Calculated properties

formula & space group & system & experimental value & functional & remark & result \\
\hline
TaNbC$_{2}$ & No. 164 & same cell size and shape as TaMoC$_{2}$ & - & DFT-r2SCAN & without LO-TO splitting & highest phonon wavenumber at q = 0 (without LO–TO splitting) 637 1/cm \\
LiPb2ReO6 & Fm-3m & - & - & rSCAN & - & formation enthalpy -1.64 eV atom⁻¹ \\
ReTiMo$_{2}$Te$_{8}$ & No. 25 & - & - & DFT-r2SCAN & - & electronic density of states near the Fermi level (within about 0.4 eV) 0.484 states/eV per atom; degree of spin polarisation around E$_{F}$ 10.05 %; maximum site-projected spin moment 0.492 μ_B \\
zinc telluride & - & - & formation enthalpy -119.3 kJ/mol (298 K) & DFT-PBE & - & formation enthalpy -0.47 eV atom⁻¹ \\